{"compound": "wurtzite AlN", "space_group": "P6_3mc", "system": "point defect Si_Al, charge +1, atom: N with 1 Si at 1.78 Å and 3 Al at 1.94 to 1.95 Å, 1.8 Å from the defect", "method": "r2SCAN", "QTAIM atomic charge of N in the ground state [e]": -2.38, "shift in the QTAIM atomic charge of N from its value in the defect-free crystal [e]": 0.02}
{"compound": "bare (0001) β-Si3N4", "system": "surface N atom (bonded to H and 2 Si; 0.3 Å below the adsorbate-free surface's top heavy atom) beside reacted CH4 (split into CH3 (on Si) and H (on N)), surface coverage 0.67 nm⁻²", "method": "r2SCAN on r2SCAN+rVV10 geometries", "remark": "the surface is metastable, as it has a lower form; other products may be lower", "Q_Bader of N (ground state) [e]": -1.95, "net Bader charge of the core-ionized nitrogen atom, core-hole charge included [e]": -1.56}
{"compound": "amorphous Si2N2O with 1.7 NH2, 3.4 OH and 3.4 NH per nm²", "system": "surface N atom (bonded to 3 Si; 2.8 Å below the surface's top heavy atom; one of 6 alike)", "method": "r2SCAN on r2SCAN+rVV10 geometries", "remark": "one small patch, and a learned potential made the glass; the surface is metastable, as it has a lower form", "Q_Bader of N (ground state) [e]": -2.30, "net Bader charge of the core-ionized nitrogen atom, core-hole charge included [e]": -1.71, "max–min spread in initial-state N 1s chemical shifts among like atoms [eV]": 0.51}
{"compound": "a-SiO2 functionalized with OH at 4.1 groups/nm²", "system": "N atom (in a molecule with no bond to the surface; bonded to 2 C and Hf; one of 3 alike) of intact adsorbed HfCp(NMe2)3, surface coverage 0.69 nm⁻²", "method": "r2SCAN on r2SCAN+rVV10 geometries", "remark": "one small patch, and a learned potential made the glass; the surface is metastable, as it has a lower form; at best metastable, as a reacted form is lower", "Q_Bader of N (ground state) [e]": -1.28, "net Bader charge of the core-ionized nitrogen atom, core-hole charge included [e]": -1.20, "number of electrons gained by the adsorbate on core-hole formation from Bader analysis, which overestimates the charge transfer": 0.06, "max–min spread in initial-state N 1s chemical shifts among like atoms [eV]": 0.34}
{"compound": "amorphous HfO2 with 6.7 F atoms/nm²", "system": "N atom (bonded to 2 C, and to Hf of the surface) of intact adsorbed pyridine, surface coverage 0.84 nm⁻²", "method": "r2SCAN on r2SCAN+rVV10 geometries", "remark": "one small patch, and a learned potential made the glass; the surface is metastable, as it has a lower form", "Q_Bader of N (ground state) [e]": -1.36, "net Bader charge of the core-ionized nitrogen atom, core-hole charge included [e]": -1.21, "number of electrons gained by the adsorbate on core-hole formation from Bader analysis, which overestimates the charge transfer": 0.15}
{"compound": "Ru(0001), with a quarter layer of O in hcp hollows (2×2)", "system": "N atom (bonded to 2 N, and to 2 Ru of the surface) of intact adsorbed benzotriazole, coverage 0.99 per nm²", "method": "r2SCAN on r2SCAN+rVV10 geometries", "Q_Bader of N (ground state) [e]": -0.24, "net Bader charge of the core-ionized nitrogen atom, core-hole charge included [e]": -0.50, "number of electrons gained by the adsorbate on core-hole formation from Bader analysis, which overestimates the charge transfer": 0.98}
{"compound": "clean Ir(111)", "system": "N atom (in N2; bonded to N, and to Ir of the surface) of reacted N2O (split into N2 (on Ir) and O (on Ir)), surface coverage 0.98 nm⁻²", "method": "r2SCAN on r2SCAN+rVV10 geometries", "remark": "other products may be lower", "Q_Bader of N (ground state) [e]": -0.50, "net Bader charge of the core-ionized nitrogen atom, core-hole charge included [e]": -0.77, "number of electrons gained by the adsorbate on core-hole formation from Bader analysis, which overestimates the charge transfer": 0.92}
{"compound": "TiN(111) covered by 2/3 ML O + 1/3 ML OH, both on the N sites that continue the bulk lattice", "system": "N atom (in C8H27MoN4; bonded to 2 C and Mo) of reacted Mo(NMe2)4 (turned into C8H27MoN4 (with H3 from the slab, on O)), surface coverage 1.08 nm⁻²", "method": "r2SCAN on r2SCAN+rVV10 geometries", "remark": "an idealized termination; other products may be lower", "Q_Bader of N (ground state) [e]": -1.15}
{"compound": "a-Al2O3 between two TaN(001) contacts (4.8 extra O/nm²)", "system": "N atom (bonded to 1 Al at 1.83 Å and 4 Ta at 2.13 to 2.16 Å; bonded to the added Al; 1.5 Å into the electrode from the electrode's outer plane) at Al on Ta's site (0.3 Å outside the electrode's outer plane) in a stack", "method": "r2SCAN", "remark": "one small model of the interface; the stack has a lower, rebuilt form", "topological (Bader) charge of N in the ground state [e]": -1.82}
{"compound": "wurtzite GaN", "space_group": "P63mc", "system": "Al on Ga's site next to F on N's site, charge +2", "method": "r2SCAN", "3-atom average of the N net atomic charge (Bader) at 2.3 Å from the defect center [e]": -1.82, "2-atom average of the Ga net atomic charge (Bader) at 2.8 Å from the defect center [e]": 1.59, "net Bader charge of one gallium atom located 2.9 Å from the centre of the defect [e]": 1.59, "net Bader charge of one gallium atom located 3.0 Å from the centre of the defect [e]": 1.63, "net Bader charge of one nitrogen atom located 3.1 Å from the centre of the defect [e]": -1.60, "2-atom average of the Ga net atomic charge (Bader) at 3.3 Å from the defect center [e]": 1.63}
{"compound": "bare NiAl(110)", "system": "N atom (bonded to H, and to 2 Al and Ni of the surface) of intact adsorbed NH, coverage 1.08 per nm²", "method": "r2SCAN on r2SCAN+rVV10 geometries", "Q_Bader of N (ground state) [e]": -1.80, "net Bader charge of the core-ionized nitrogen atom, core-hole charge included [e]": -1.54, "number of electrons gained by the adsorbate on core-hole formation from Bader analysis, which overestimates the charge transfer": 0.53}
{"compound": "cubic BN", "system": "C_N-V_N pair, charge state 0", "method": "r2SCAN", "2-atom average of the N net atomic charge (Bader) at 2.8 Å from the defect center [e]": -2.21, "2-atom average of the N net atomic charge (Bader) at 3.3 Å from the defect center [e]": -2.21, "2-atom average of the N net atomic charge (Bader) at 3.4 Å from the defect center [e]": -2.21, "net Bader charge of one nitrogen atom located 3.8 Å from the centre of the defect [e]": -2.21}
{"compound": "monoclinic ZnGaInO4", "space_group": "P2/m", "system": "N_O-Sn_Ga pair, Ga and Zn ordered in rows, charge 0, on the O site with 2 Ga at 1.88 to 2.15 Å and 2 Zn at 1.97 Å, atom: N with 1 Ga at 1.88 Å, 2 Zn at 1.95 to 1.96 Å and 1 Sn at 2.06 Å, part of the defect", "method": "r2SCAN", "QTAIM atomic charge of N in the ground state [e]": -1.55}
{"compound": "bare RuAl(110)", "system": "N atom (bonded to 2 C and Hf, and to Ru of the surface; one of 2 alike) of intact adsorbed HfCp(NMe2)3, coverage 1.00 per nm²", "method": "r2SCAN on r2SCAN+rVV10 geometries", "remark": "partly dissociated, with a bond stretched by over 18%; at best metastable, as a reacted form is lower", "Q_Bader of N (ground state) [e]": -1.22, "net Bader charge of the core-ionized nitrogen atom, core-hole charge included [e]": -1.19, "number of electrons gained by the adsorbate on core-hole formation from Bader analysis, which overestimates the charge transfer": 0.66}
{"compound": "clean Mo(110)", "system": "N atom (bonded to 3 H, and to Mo of the surface) of intact adsorbed NH3, surface coverage 0.89 nm⁻²", "method": "r2SCAN on r2SCAN+rVV10 geometries", "Q_Bader of N (ground state) [e]": -1.28, "net Bader charge of the core-ionized nitrogen atom, core-hole charge included [e]": -1.42, "number of electrons gained by the adsorbate on core-hole formation from Bader analysis, which overestimates the charge transfer": 0.50}
{"compound": "a-HfO2 between two TiN(001) contacts (5.2 extra O/nm²)", "system": "N atom (bonded to 1 N at 1.38 Å and 3 Ti at 2.10 to 2.25 Å; bonded to the added N; in the electrode's outer plane) at interstitial N (1.2 Å outside the electrode's outer plane) in a stack", "method": "r2SCAN", "remark": "one small model of the interface; the stack has a lower, rebuilt form; includes a wider rearrangement of the stack", "topological (Bader) charge of N in the ground state [e]": -1.06}